Calculated properties

When the CHCCHCCCHCHO* + O* → CHCCHCCCHCO* + OH* step on the (10$\bar{1}$1) surface of Ru is calculated with optB88-vdW//rev-vdW-DF2 (remark: not checked against measurements), the reaction energy for separately adsorbed reactants and products is 0.04 eV. When the reaction MoO(EtCp)* → MoO* + (EtCp)* on Mo(110) is calculated with rev-vdW-DF2 (remark: this method puts whole depositions too far uphill), the reaction energy for separately adsorbed reactants and products is 0.44 eV. When the reaction Ru(C6H6)(chd) → Ru(C6H6)* + chd (with further changes of bonds; Ru(C6H6)(chd) = (benzene)(1,3-cyclohexadiene)ruthenium) on methylated amorphous SiO2 (a model of SiOCH), with 2.8 Si-CH3 and 1.4 OH per nm² (1.45 nm² cell) is calculated with HSE06-D3(BJ)//r2SCAN+rVV10 (remark: not checked against measurements; one patch of a glass that a learned potential made; other bonds change too; the slab may have a lower form), the net reaction energy with reactants and products at infinite separation is 1.41 eV.